First-principles data

We ran r²SCAN on an As-for-P substitution (As_P) in B8 AlP (under -0.5% of biaxial strain in the (0001) plane, 1 in 36) (remark: doubtful) and found that its electronic density of states near the Fermi level (within about 0.4 eV) is 0.133 states/eV per atom.
We ran r2SCAN+D3(BJ)-ATM on an I-for-Te substitution (I_Te) (next to 3 Hf) in HfZrS2Te2 (space group P3m1) (12.5% I) (remark: doubtful) and found that its electronic density of states near the Fermi level (within about 0.4 eV) is 0.244 states/eV per atom.
When Zr2AuSe4 (zirconium gold selenide) (space group Fd-3m) is calculated with PBEsol (remark: doubtful), the electronic density of states near the Fermi level (within about 0.4 eV) is 0.402 states/eV per atom.
When neutral antisite Si on the C sublattice (Si_C) in CSi7 (space group P1) (under -0.75% of biaxial strain in the (001) plane (on the ordered crystal's own axes), 32-atom cell) is calculated with r²SCAN, the electronic density of states near the Fermi level (within about 0.4 eV) is 0.041 states/eV per atom.
We ran rev-vdW-DF2 on neutral antisite Hf on the Ti sublattice (Hf_Ti) in HfTiSe2Te2 (space group P3m1) (24-atom cell) and found that its electronic density of states near the Fermi level (within about 0.4 eV) is 0.279 states/eV per atom.
When a La-for-Th substitution (La_Th) in α-ThSi2 (25% La) is calculated with PBEsol, the electronic density of states near the Fermi level (within about 0.4 eV) is 0.653 states/eV per atom.
When Cr substituting for Mn in MnS (space group Fm-3m) (25% Cr) is calculated with LAK (remark: not the ground state), the electronic density of states near the Fermi level (within about 0.4 eV) is 0.141 states/eV per atom, the near-EF spin polarization is 69.68 %, the total spin magnetic moment of the cell is 19 Bohr magnetons and the highest spin magnetic moment among all atomic sites is 4.537 Bohr magnetons.
We ran LDA on the Ti-Ta-Nb-Ru compound Ti2TaNbRu4 (space group R-3m) and found that its electronic density of states near the Fermi level (within about 0.4 eV) is 1.125 states/eV per atom.